First-principles data

transition-state theory on rev-vdW-DF2//r²SCAN+rVV10 run on clean Ru(10-10), reaction C5H14NSi* → CH2* + C4H12NSi* at a full inhibitor layer of (dimethylamino)trimethylsilane (bound by SiMe3(NMe2) → SiC5H14N* + ½ H2; 2.2 per nm²), 0.92 nm² cell (remark: r2SCAN+rVV10 missed its lab check on layers' densities and losses; its electronic state is in doubt; r2SCAN+rVV10's magnetism here may be an artefact; the products may lie far above their lowest places; with estimated vibrations) finished: log10 kr (reverse reaction, kr in s⁻¹) at 250 °C = 8.0